[r2SCAN+SOC + Boltzmann transport with a constant mean free path] Mg₃Pt₂Al (Fd-3m), r2SCAN structure (remark: the same calculation in r2SCAN missed its lab check): ordinary Hall coefficient R_0 in the weak-field limit at 295 K (negative for electron-like carriers) = -0.349 ×10⁻¹⁰ m³/C